| crystal | symmetry | theory | result | measured |
|---|---|---|---|---|
| NaN3 | C2/m | HSE06 | calculated min. direct gap 5.80 eV; calculated band gap including spin-orbit coupling 5.35 eV | - |
| C8H8HgN4S2 | Fdd2 | HSE06 | calculated min. direct gap 3.94 eV; calculated band gap including spin-orbit coupling 3.83 eV; calculated lowest direct energy gap with spin–orbit effects 3.91 eV | - |
| VCrB4 | I-4m2 | r²SCAN | formation energy from the elements -0.5 eV/atom | - |
| LaYPtAg | F-43m | r²SCAN | absorption cross section per unit volume of a small sphere in water from 400 to 700 nm 25 μm²/μm³; absorption cross section per unit volume of a small sphere in water from 700 to 1350 nm 9.2 μm²/μm³ | - |
| KTl(CN)4 | I4_1/a | r2SCAN shifted to the HSE06 gap | direct absorption onset at α = 1 μm⁻¹ 7.27 eV; calculated energy difference ΔE (absorption onset minus band gap) 0.13 eV; direct absorption onset at α = 10 μm⁻¹ 7.31 eV; direct absorption coefficient at 589 nm 0.00 per μm; ideal solar cell efficiency for a 0.5 μm thick absorber with direct absorption only 0.0 % | - |
| CoFe2V3(PO4)6 | P1 | r2SCAN+U shifted to the HSE06 gap | calculated energy difference ΔE (absorption onset minus band gap) 0.03 eV; direct absorption onset at α = 10 μm⁻¹ 2.91 eV; direct absorption coefficient at 589 nm 1.5 per μm; ideal solar cell efficiency for a 0.5 μm thick absorber with direct absorption only 23.1 % | - |
| HoAgSe2 | P2_12_12_1 | r²SCAN | electron effective mass m_n* (density of states) 1.6 m_e; 300 K effective density of conduction-band states N_C 4.9e+19 cm^-3; energy offset of the second conduction band from the first 0.00 eV; hole effective mass m_h* 0.60 m_e; m_dh* 0.60 m_e; effective density of states in the valence band at 300 K 1.2e+19 cm^-3 | - |
| AgMnAsS3 | P4322 | r²SCAN | EFG tensor eigenvalue V_zz for Ag -5.02 ×10²¹ V/m²; asymmetry parameter η of the Ag EFG tensor 0.94; EFG tensor eigenvalue V_zz for As -16.8 ×10²¹ V/m²; asymmetry parameter η of the As EFG tensor 0.31; abs(C_Q) for As 126 MHz; highest nuclear quadrupole resonance frequency of arsenic 64.1 MHz | - |
| Cu2Zn3 | P-3m1 | r²SCAN | Cu 3d orbital occupancy per atom 9.8; centroid of the occupied Cu 3d PDOS (E_F = 0) -3.38 eV; Zn 3d orbital occupancy per atom 10; centroid of the occupied Zn 3d PDOS (E_F = 0) -7.38 eV | - |
| Fr2EuAgF6 | Fm-3m | r2SCAN shifted to the HSE06 gap | n(0) 1.67; ion-clamped dielectric constant 2.79; real part of the complex refractive index at 589 nm 1.77; ν_d 5.1; direct absorption onset at α = 1 μm⁻¹ 2.84 eV; calculated energy difference ΔE (absorption onset minus band gap) 0.00 eV | - |
| Fr3Mn2I8 | R-3m | r2SCAN+U+rVV10 | Mn spin moment magnitude (with SOC) 4.39 μ_B; net spin magnetisation including spin-orbit coupling 9.03 μB per formula unit | - |
| rock-salt RaS | - | r2SCAN+rVV10 shifted to the HSE06 gap | direct absorption onset at α = 10 μm⁻¹ 3.79 eV; direct absorption coefficient at 589 nm 0.00 per μm; ideal solar cell efficiency for a 0.5 μm thick absorber with direct absorption only 2.2 % | - |
| Ti2RhPt6 | C2/m | r²SCAN | plasma frequency 3.68 eV; Fermi-surface rms average of v_F 3.30 ×10⁵ m/s; figure of merit ρ_0λ 12.9 ×10⁻¹⁶ Ω m²; smallest intraband plasma frequency 3.22 eV; largest principal plasma frequency 4.08 eV; ρλ product along the best axis 10.3 ×10⁻¹⁶ Ω m² | - |
| V2O3 | Iba2 | HSE06 | magnitude of the largest V magnetic moment within atomic spheres 1.54 μ_B | V2O3 (phase not stated): ordered moment = 1.2 μB (for V, antiferromagnetic phase) |
| Mn3GeS7 | P1 | r2SCAN+rVV10 | elastic constant C11 109 GPa; elastic constant C12 22.3 GPa; elastic constant C13 10.9 GPa; elastic constant C22 114 GPa; elastic constant C23 13.4 GPa; elastic constant C33 25.6 GPa | - |
| Mn5Ni | Amm2 | r²SCAN | formation energy from the elements -0.1 eV/atom | - |